DFT results

Ca12Te4O25 (space group No. 1) by DFT-r2SCAN -> mass per unit volume 4.04 g/cm³, signed distance to the hull of all other phases (positive above) 31 meV per atom, cohesive energy E_c 5.09 eV per atom
BaLaF5 (space group No. 15) by r2SCAN+U -> mass per unit volume 5.33 g/cm³, signed distance to the hull of all other phases (positive above) 30 meV per atom
cubic PbTiO3 (space group No. 221) by r2SCAN+rVV10 -> mass per unit volume 8.33 g/cm³, signed distance to the hull of all other phases (positive above) 19 meV per atom, cohesive energy E_c 5.90 eV per atom [observed: PbTiO3 (P4mm): density = 7.9 g/cm³ (single crystal)]
Tl3Si26 (space group No. 164) by r2SCAN+rVV10 -> mass per unit volume 3.62 g/cm³, signed distance to the hull of all other phases (positive above) 39 meV per atom, cohesive energy E_c 4.52 eV per atom, electronic density of states at the Fermi level N(E_F) 0.05 per eV per atom